Crystal  Space group  Case  Theory  Remark  Result
tetragonal NbTaZrN  P4/nmm  -  HSE06  -  density of states within about 0.4 eV of the Fermi level 0.482 states/eV per atom; energy of mixing from ZrNb2N and ZrTa2N in the P4/nmm structure -4.605 meV/atom
rhombohedral Ti₈C₄N₃O  R3̄m  -  r2SCAN  -  density of states within about 0.4 eV of the Fermi level 0.327 states/eV per atom
tetragonal Ni₆TiGe  P4/mmm  -  r2SCAN+rVV10  -  density of states within about 0.4 eV of the Fermi level 0.588 states/eV per atom
Sn2GeSi  Cm  -  optB88-vdW  -  density of states within about 0.4 eV of the Fermi level 0.059 states/eV per atom
tetragonal PtMg₂BaSi  I4mm  neutral Mg vacancy, supercell size: 25 atoms  r2SCAN  doubtful: the average over energy may be far from the value at the Fermi level itself, and can even change the other way  density of states within about 0.4 eV of the Fermi level 0.468 states/eV per atom
tetragonal ScLaP  I4/mmm  Sc-site Y, 1 of 10 replaced  r2SCAN+SOC  -  density of states within about 0.4 eV of the Fermi level 1.110 states/eV per atom
monoclinic Al₃Au₇La₂  P2/m  -  r2SCAN  -  density of states within about 0.4 eV of the Fermi level 0.433 states/eV per atom
tetragonal AlZnIr₂  P4/mmm  -  TM  -  density of states within about 0.4 eV of the Fermi level 0.302 states/eV per atom
monoclinic VFrTe₂  C2/c  Fr-site Cs, dopant: Cs, 12.5%  PBEsol  doubtful: the moment doesn't fit the electron count, so bands are partly filled on this k-mesh  density of states within about 0.4 eV of the Fermi level 0.713 states/eV per atom; spin polarisation near the Fermi level -0.18 %; net spin moment of the cell 4.26 μB; largest spin moment on one atom 0.747 μB
tetragonal Ni₆FeCr  P4/mmm  neutral Cr antisite on the Ni site (next to 4 Cr and 8 Ni), supercell size: 32 atoms  r2SCAN  doubtful  density of states within about 0.4 eV of the Fermi level 0.791 states/eV per atom; spin polarisation near the Fermi level 8.52 %; net spin moment of the cell 35.31 μB; largest spin moment on one atom 3.190 μB
Ti4WIn3  P4/mmm  neutral W-on-In antisite (13-fold site), 32-atom cell  r2SCAN  -  density of states within about 0.4 eV of the Fermi level 0.706 states/eV per atom
tetragonal Cu₃NiPd₄  P4/mmm  neutral Cu vacancy (site 3 of 3), supercell size: 32 atoms  PBEsol  -  density of states within about 0.4 eV of the Fermi level 1.081 states/eV per atom; spin polarisation near the Fermi level -31.16 %; net spin moment of the cell 6.183 μB; largest spin moment on one atom 0.904 μB
monoclinic Pt₂IrLa₃  C2/m  -  r2SCAN+rVV10  -  density of states within about 0.4 eV of the Fermi level 0.582 states/eV per atom
tetragonal AgZrHf  P4/nmm  -  MS1  -  density of states within about 0.4 eV of the Fermi level 0.898 states/eV per atom
trigonal FeHf₆Se₂  P31m  neutral Hf vacancy (14-fold site), supercell size: 27 atoms  r2SCAN-L  -  density of states within about 0.4 eV of the Fermi level 0.684 states/eV per atom
Zr7C3N4  Cm  neutral C vacancy (site 2 of 3), 42-atom cell  r2SCAN  -  density of states within about 0.4 eV of the Fermi level 0.258 states/eV per atom
WTaS₂Se₂  -  neutral Se vacancy (next to 1 Ta and 2 W) in a sheet, supercell size: 36 atoms  LDA  -  density of states within about 0.4 eV of the Fermi level 0.414 states/eV per atom
hexagonal ZnCaSi  P6₃/mmc  Zn-site Cu, 1 of 8 replaced  HISS  -  density of states within about 0.4 eV of the Fermi level 0.129 states/eV per atom
NbMoSSe3  Pmm2  As substituting for S, 1 in 4  MS0  -  density of states within about 0.4 eV of the Fermi level 0.494 states/eV per atom
Sc3Cu2Ga3  Cmcm  -  BEEF-vdW  -  density of states within about 0.4 eV of the Fermi level 0.698 states/eV per atom
monoclinic Ta₂Hf₂Se₇Te  Pm  Se-site Cl (site 5 of 7), 1 of 14 replaced  rev-vdW-DF2  -  density of states within about 0.4 eV of the Fermi level 0.427 states/eV per atom
Sr2RuZnO6  I4/m  neutral O vacancy (6-fold site), 40-atom cell  PBEsol  -  density of states within about 0.4 eV of the Fermi level 0.325 states/eV per atom; spin polarisation near the Fermi level 71.77 %; net spin moment of the cell 10 μB; largest spin moment on one atom 1.364 μB
tetragonal AgSO₄  I4̄  O-site Se, 1 of 16 replaced  LDA  -  density of states within about 0.4 eV of the Fermi level 0.332 states/eV per atom
CuAu-I-type MnPt  -  Mn-site Ni, 1 of 16 replaced  r2SCAN  -  density of states within about 0.4 eV of the Fermi level 0.383 states/eV per atom; spin polarisation near the Fermi level 8.33 %; net spin moment of the cell 3.338 μB; largest spin moment on one atom 4.105 μB